Calculated properties

Rb2TiBr2Cl4 (space group I4/mmm) was studied in r2SCAN, where its maximum phonon frequency at Γ (simulation cell) equals 332.8 1/cm and its alloy formation enthalpy from the Fm-3m parent compounds Rb2TiBr6 and Rb2TiCl6 equals 2.714 meV atom⁻¹.
BaPdNiSi (space group R3m) (on the lattice of BaPdNiGa) was studied in HSE06, where its calculated band gap equals 0.00 eV.